First-principles data

crystal, space group, case, method, result
Ag2CuSnS4, I-4, "As replacing S (AsS), 6.25% As", r2SCAN, lattice constant a 5.712 Å; lattice constant c 10.94 Å; mean distance from the doped site to its 4 nearest neighbours 2.516 Å; change in volume per atom 0.574 %
TiSe3, P21/m, -, r2SCAN+D3(BJ), lattice constant a 5.309 Å; lattice constant b 3.548 Å; lattice constant c 9.240 Å; density 5.485 g/cm³; mean distance to the nearest neighbour 2.452 Å; β of the conventional cell 97.72 °
LaNbO4, I41/a, "As substituting for Nb, 12.5% As", HSE06, lattice constant a 5.373 Å; lattice constant c 11.66 Å; mean distance from the doped site to its 4 nearest neighbours 1.703 Å; change in volume per atom -0.551 %
GaSiO3, P-31m, -, HSE06, lattice constant a 4.653 Å; lattice constant c 6.105 Å; density 4.230 g/cm³; mean distance to the nearest neighbour 1.800 Å; shortest distance between two atoms 1.773 Å
Sc2BiSe, R3m, -, r2SCAN, lattice constant a 3.967 Å; lattice constant c 20.96 Å
NbVMo2B4, Amm2, -, r2SCAN, lattice constant a 6.148 Å; lattice constant b 3.167 Å; lattice constant c 8.431 Å
Ta7Cr6, R-3m, -, r2SCAN, lattice constant a 4.934 Å; lattice constant c 28.01 Å; density 13.32 g/cm³; mean distance to the nearest neighbour 2.592 Å; shortest distance between two atoms 2.411 Å
La2IrAu3Ga4, P-4m2, -, r2SCAN, lattice constant a 4.385 Å; lattice constant c 10.54 Å
famatinite Cu3SbS4, I-42m, "Li replacing Sb (LiSb), 1 in 4", r2SCAN, lattice constant a 5.326 Å; lattice constant c 10.73 Å; mean distance from the doped site to its 4 nearest neighbours 2.383 Å; change in volume per atom -1.775 %
Cs2AuAs, Cmcm, -, r2SCAN, lattice constant a 11.14 Å; lattice constant b 7.818 Å; lattice constant c 6.797 Å
Ba3CaNi, R-3m, "Co replacing Ni (CoNi), 1 in 7", PBEsol, lattice constant a 8.528 Å; lattice constant c 10.42 Å; mean distance from the doped site to its 6 nearest neighbours 2.958 Å; change in volume per atom -0.890 %
CaIr2Si, I41/amd, "Pb substituting for Si, 1 in 8", r2SCAN, lattice constant a 4.183 Å; lattice constant c 33.93 Å; mean distance from the doped site to its 5 nearest neighbours 2.663 Å; change in volume per atom 2.915 %